Computed values

With HSE06, we obtain for a neutral interstitial H atom in tetragonal BaAu₂O₂ (I4₁/amd, No. 141) (30-atom cell) a theoretical largest energy gap near the Fermi level of 0.807 eV, a theoretical energy gap between occupied and unoccupied states of 0.615 eV, a total magnetization of the cell of 1 μB and a largest atomic spin magnetic moment of 0.154 μB. Calculations on a neutral missing Y atom in tetragonal Y₂Sc₄Ge₃O₂ (I4/mmm, No. 139) (33-atom cell, from the pure elements) with HSE06 (remark: doubtful: it includes the strain energy of another functional's geometry) yield a defect formation energy of 3.21 eV. With PBEsol, we obtain for cubic Nb₆PtAl (Pm-3, No. 200) an atomic volume of 16.9 Å³/atom. With r2SCAN+D3(BJ), we obtain for WMoS2Se2 (P2/m) a ΔH_f of -0.85 eV atom⁻¹. With r2SCAN+D4, we obtain for monoclinic CuAgSi₄P₆ (Cm, No. 8) an energy of mixing ΔE_mix (reference states: CuSi₂P₃ and AgSi₂P₃, both in space group Imm2) of 9.783 meV per atom. With EV93, we obtain for a neutral Zr antisite on the Mg site in orthorhombic MgZr₃N (Pmmm, No. 47) (30-atom cell) a DOS near E_F (about ±0.4 eV) of 0.715 states/eV per atom. Calculations on monoclinic Cs₂Li₃Br₅(010) (C2/m, No. 12) (4.3 Å film) with PBEsol yield an electron affinity (EA) of 1.84 eV. With PET-OMat-S (machine-learned potential), we obtain for Ca2CuNiSi4 (Imm2) a transverse elastic wave velocity in the polycrystal of 3.214 km/s and an elastic-constant Debye temperature T_D of 407.0 K. Calculations on monoclinic Ag₂Cu₇ (C2/m, No. 12) with EAM (force field) yield a G_VRH of 38.18 GPa, a Young's modulus E in the Hill approximation of 104.8 GPa, a ν (Hill average) of 0.372, a polycrystalline longitudinal sound velocity of 4.482 km/s, a transverse elastic wave velocity in the polycrystal of 2.025 km/s and an elastic-constant Debye temperature T_D of 288.5 K. Calculations on a neutral Ir vacancy in Ca2Ir2GeSi (P4mm) (24-atom cell, from the pure elements) with TM (remark: doubtful: it includes the strain energy of another functional's geometry) yield a defect formation energy of 2.12 eV. With PBEsol, we obtain for the (0001) surface of Co2Ni3Cu (P-3m1) (12.1 Å film) a net magnetic moment μ of 0.85 μB per atom. Calculations on As substituting for N in Zr6N (C2/m) (1 in 4) with HSE06 yield a substitutional energy of 3.05 eV. Calculations on a Sb-on-Ge substitution in trigonal Ti₅Ge₃ (P-31m, No. 162) (1 in 18) with PBEsol yield a substitutional energy of 0.72 eV. With r²SCAN, we obtain for monoclinic ZrNbNiP(010) (P2₁/m, No. 11) (7.1 Å film) a surface energy σ of 2.40 J m⁻². Calculations on an As-on-Ti substitution (next to 10 Pd and 4 Ti) in tetragonal Ti₃Pd₅ (P4/mmm, No. 123) (16.7% As) with AM05 yield a DOS near E_F (about ±0.4 eV) of 0.775 states/eV per atom. With PBEsol, we obtain for a neutral missing Ba atom (14-fold site) in orthorhombic Ba₃Mg₄Au₄ (Immm, No. 71) (33-atom cell, from the pure elements) a defect formation energy of 2.85 eV. Calculations on Sc3Si5 (P-62m) with MS2 (remark: doubtful: it includes the strain energy of another functional's geometry) yield a ΔH_f of -0.51 eV atom⁻¹. In the lab, Sc3Si5 (AlB2 type, P6/mmm) shows a formation enthalpy of -569 kJ/mol, or -0.737 eV/atom (298 K). Calculations on tetragonal Sc₅In₄Ga (P4/mmm, No. 123) with r²SCAN yield a DOS near E_F (about ±0.2 eV) of 0.765 states/eV per atom. With r²SCAN, we obtain for a Ga-on-C substitution in tetragonal NiC₄N₆ (P4₂/mnm, No. 136) (1 in 16) a cell length a of 6.641 Å, a unit-cell edge length c of 7.377 Å, a ⟨d_NN⟩ (dopant site, 2-fold coordination) of 1.785 Å and a per-atom volume change ΔV/V_0 of 0.618 %. With r2SCAN+D4, we obtain for tetragonal CeC₂ (I4/mmm, No. 139) (remark: doubtful: the average over energy may be far from the value at the Fermi level itself, and can even change the other way) a DOS near E_F (about ±0.2 eV) of 1.352 states/eV per atom. Calculations on tetragonal SrNbO₃(100) (8.5 Å film) with HSE06 yield an E_vac − E_F of 2.61 eV. With LDA, we obtain for a neutral Pt antisite on the Mg site in cubic MgHfPtPd (F-43m, No. 216) (32-atom cell, from the pure elements) (remark: doubtful: it includes the strain energy of another functional's geometry) a defect formation energy of 0.29 eV. With SG4, we obtain for tetragonal Ba₂Ag₃GaSn₄ (P-4m2, No. 115) a DOS near E_F (about ±0.4 eV) of 0.407 states/eV per atom. With PBEsol, we obtain for Y substituting for In (site 2 of 2) in bixbyite In2O3 (Ia-3) (1 in 16) a substitutional energy of -4.70 eV. With r²SCAN, we obtain for monoclinic InGa₇P₅As₃ (Pm, No. 6) a cell length a of 6.848 Å, a cell parameter along the b axis of 3.951 Å and a unit-cell edge length c of 13.11 Å. With LDA, we obtain for pyrite-type CoSe₂ a theoretical band gap E_g of 0.00 eV. In experiments on CoSe2 (Pa-3), the band gap is 0 eV (pyrite, a metal, no gap). Calculations on an Ag-on-In substitution in cubic AuIn₂ (Fm-3m, No. 225) (1 in 16) with r2SCAN+SOC yield a DOS near E_F (about ±0.4 eV) of 0.326 states/eV per atom. Calculations on a freestanding sheet of trigonal FePb₂C₆N₆ (P-3, No. 147) (2 layers) with r²SCAN yield a theoretical band gap E_g of 3.79 eV. Calculations on a (11-20)-oriented slab of Rh₂CoAl (about 8 Å thick, with Ni for the outermost Al) with r²SCAN yield a net magnetic moment μ of 0.86 μB per atom. Calculations on tetragonal Ti₆C₂N(101) (P4₂/mnm, No. 136) (8.7 Å film) with r²SCAN yield an E_vac − E_F of 3.32 eV. With LAK, we obtain for Si2AsNO (P21) an effective mass of electrons of 0.62 m_0. With HISS, we obtain for BaSrCa2Zn2N4 (Amm2) a polycrystalline longitudinal sound velocity of 5.231 km/s, a transverse elastic wave velocity in the polycrystal of 2.788 km/s and an elastic-constant Debye temperature T_D of 350.1 K.